Task: estimate the DFT (r2SCAN) result for an O atom (neighbours Zn at 1.97 Å (which has 4 O), In at 2.04 Å (5 O), In at 2.05 Å (3 O); 5.2 Å from the defect) at an O vacancy holding one H (charge 0; as H on metal; the missing O was bonded to 2 Ga and 2 Zn; nearest metals Ga at 1.7 Å, Zn at 2.5 Å, Ga at 2.9 Å, In at 3.3 Å and Zn at 3.5 Å) in a-InGaZnO<sub>4</sub> at a low density of 5.24 g/cm³ (remark: a learned potential made the glass; this form is never the stable one in HSE06).
Answer: s-orbital spin population in the atom's PAW sphere 0.008 electrons and n<sub>p</sub>↑ − n<sub>p</sub>↓ within the atomic PAW sphere 0.070 electrons